DFT results

crystalline TaVN2 on amorphous HfSiO4 was studied in r2SCAN with HSE06 band edges (remark: a learned potential made the glass; doubtful), where its hole Schottky barrier equals 4.755 eV.
Within HSE, substitutional W on the Ti site at the TiC(111)/4H-SiC(0001) interface (3.05×10¹⁴ per cm²) (remark: an idealized interface; the same calculation in r2SCAN failed its lab check on Si and Ge) is found to have a site energy for Ti-site substitution in the third atomic plane of TiC (referenced to the main interfacial site) of 0.00 eV and an energy change on moving the impurity from the main interface site to the Ti site in the bulk of TiC of 0.26 eV.
Within HSE06 + SOC, the Al0.6875Ga0.3125N–In0.125Al0.875N heterointerface, coherently strained to (10−10)-oriented AlN is found to have a conduction band offset (second layer relative to the first layer) of -0.303 eV, a calculated band gap Eg of the first layer of 4.865 eV and a calculated band gap Eg of the second layer of 4.607 eV.
Within r2SCAN+rVV10 with HSE06 band edges, a HfS2/TeO2 heterobilayer (remark: this method failed a lab check: barrier for holes) is found to have a valence band offset (bottom layer relative to the top layer) of 0.277 eV.